First-principles data

With B2GP-PLYP-D3(BJ)//ωB97X-D3(BJ), we obtain for the formation of the MoO2Cl(OH2)⁺/Cl⁻ ion pair in electron collisions with free MoO2Cl2(OH2) molecules (remark: not checked against measurements) a thermochemical threshold at 0 K of 7.75 eV.
With CCSD(T)//ωB97X-D3(BJ), we obtain for the gas-phase dissociative electron attachment e⁻ + AlH3(OMe2) → AlH2(OMe2)⁻ (as loosely held pieces) + H (remark: not checked against measurements) a thermochemical threshold at 0 K of 3.28 eV.
Calculations on the gas-phase electron–FSO3H collision process yielding the HOSFO⁺ fragment ion, a neutral O atom and 2 free electrons (parent molecule: fluorosulfonic acid) with B2GP-PLYP-D3(BJ)//ωB97X-D3(BJ) (remark: not checked against measurements) yield a thermochemical threshold at 0 K of 15.44 eV.
With PBE0-D3(BJ)//ωB97X-D3(BJ), we obtain for the gas-phase ion-pair formation e⁻ + InH(OMe) → InH⁺ + OCH3⁻ + e⁻ (remark: not checked against measurements) a thermochemical threshold at 0 K of 8.28 eV.
With PBE0-D3(BJ)//ωB97X-D3(BJ), we obtain for the fragmentation of gaseous YCl2(NCO) into YCl2 and NCO⁻ upon electron capture (remark: not checked against measurements) a thermochemical threshold at 0 K of 1.83 eV.
Calculations on the gas-phase dissociative electron attachment e⁻ + Mo(NtBu)(NMe2) → Mo(NMe2) + NtBu⁻ with r2SCAN-D4//ωB97X-D3(BJ) (remark: not checked against measurements) yield a thermochemical threshold at 0 K of 4.33 eV.
Calculations on the gas-phase dissociative ionization e⁻ + GaMe2(NSi2H6) → GaMe(NSi2H6)⁺ + CH3 + 2 e⁻ with PBE0-D3(BJ)//ωB97X-D3(BJ) (remark: not checked against measurements) yield a thermochemical threshold at 0 K of 9.40 eV.
Calculations on the gas-phase electron–AsO2 collision process yielding the AsO⁺ fragment ion, a neutral O atom and 2 free electrons with ωB97M-V//ωB97X-D3(BJ) (remark: not checked against measurements) yield a thermochemical threshold at 0 K of 11.84 eV.
With CCSD(T)//ωB97X-D3(BJ), we obtain for dissociative ionization of gaseous SF6 into SF5 + F⁺ + 2 e⁻ by electron impact (remark: not checked against measurements) a thermochemical threshold at 0 K of 21.80 eV.
Calculations on the gas-phase dissociative ionization e⁻ + B(NH2) → B⁺ + NH2 + 2 e⁻ with CCSD(T)//ωB97X-D3(BJ) (remark: not checked against measurements) yield a thermochemical threshold at 0 K of 13.73 eV.
With r2SCAN-D4//ωB97X-D3(BJ), we obtain for the gas-phase dissociative electron attachment e⁻ + InBr3(thf) → InBr2(thf) + Br⁻ (thf: tetrahydrofuran) (remark: not checked against measurements) a thermochemical threshold at 0 K of 0.06 eV.
Calculations on the F-loss channel forming Sn(OH)3⁻ in DEA to gaseous SnF(OH)3 with CCSD(T)//ωB97X-D3(BJ) (remark: not checked against measurements) yield a thermochemical threshold at 0 K of 1.88 eV.
With B2GP-PLYP-D3(BJ)//ωB97X-D3(BJ), we obtain for dissociative electron ionisation of isolated Hf(SH)4 (products: Hf(SH)3, SH⁺, 2 e⁻) (remark: not checked against measurements) a thermochemical threshold at 0 K of 14.51 eV.
Calculations on the H-loss channel forming SiH2(SH)⁻ in DEA to gaseous SiH3(SH) with PBE0-D3(BJ)//ωB97X-D3(BJ) (remark: not checked against measurements) yield a thermochemical threshold at 0 K of 1.98 eV.
Calculations on the gas-phase dissociative electron attachment e⁻ + GeClBr → GeBr + Cl⁻ with ωB97M-V//ωB97X-D3(BJ) (remark: not checked against measurements) yield a thermochemical threshold at 0 K of 0.43 eV.
With CCSD(T)//ωB97X-D3(BJ), we obtain for the gas-phase dissociative electron attachment e⁻ + CNMe → CH2NC + H⁻ (parent molecule: methyl isocyanide) (remark: not checked against measurements) a thermochemical threshold at 0 K of 3.35 eV.